Calculated properties

Q: What does harmonic transition-state theory on RPBE//rev-vdW-DF2 give for the conversion of surface-bound H2O to surface-bound OH and one H adatom on Ru(10-15) with acac preadsorbed at an areal density of 1.8 nm⁻² (1.69 nm² cell, acac: acetylacetonate)?
A: The log10 of the reverse reaction rate per site in s⁻¹ at unit coverages and 300 °C is -0.7.

Q: What does harmonic transition-state theory on RPBE//rev-vdW-DF2 give for the Rh(111) surface reaction step RhCl(CO)2(s) + AlH2(s) → Rh(CO)2(s) + AlH2Cl(s), with (s) denoting an adsorbed surface species (remark: a bond is so stretched that an adsorbate may be little more than its pieces; a ligand is bound by another atom than usual; the barrier may be far too high, as the path may not begin at the reactant's lowest pose; only an estimate, as no saddle converged; further bonds break past the saddle)?
A: The log10 of the reverse reaction rate per site in s⁻¹ at unit coverages and 300 °C is -1.6.

Q: What does harmonic transition-state theory on optB88-vdW//rev-vdW-DF2 give for the reaction CO* → C* + O* on Ni/Si-terminated NiSi(111) precovered with 8.6 CO per nm² (1.16 nm² cell) (remark: the same calculation in rev-vdW-DF2 missed its lab check on clean surfaces' barriers; the surface itself rearranges; the layer rearranges into a higher form than its reference, and a lower one may exist; the barrier may be far too high, as the path may not begin at the reactant's lowest pose)?
A: The log10 of the reverse reaction rate per site in s⁻¹ at unit coverages and 300 °C is -9.5.

Task: estimate the harmonic transition-state theory on RPBE//rev-vdW-DF2 result for the dissociation of adsorbed Ir(cod)(Cp) into adsorbed Ir(cyclo[CCHCHCHCH])(cod) and adsorbed H on Ir(100) (cod: 1,5-cyclooctadiene) (remark: an adsorbate's ring lies on the surface, and has nearly left its metal).
Answer: log10 of the reverse reaction rate per site in s⁻¹ at unit coverages and 300 °C -14.1